ordered Sn0.5Ge0.5Te2, nanosheet; WC; calculated band-gap energy: 0.00 eV
BiSb3Te6 in Pm, sheet, 2 layers; PBE+D3(BJ); cleaving energy: 0.45 J/m^2
BiSbSTe2 in R3m, substitutional chlorine impurity at the sulfur site (Cl_{S}), substituted fraction x = 1/7; MACE-MPA-0 (machine-learned potential) (remark: doubtful: it includes the strain energy of another functional's geometry); substitution energy: -0.55 eV
BeGeAsP in Pm; DFT-PBE; lattice parameter a: 6.539 angstrom; b lattice parameter: 3.782 angstrom; lattice constant c: 6.557 angstrom